DFT results

Compound; Case; Theory; Remark; E(+6/+4) − E_V in bixbyite In2O3 [eV]
C on O's site near the interface of amorphous Al2O3 on bixbyite In2O3(001); 0.4 Å into the amorphous Al2O3 from interface 1; HISS; "one site in one model; the defect moves or rebonds away from this site; includes a wider rearrangement of the stack; the same calculation in HSE06 missed its lab check"; 2.18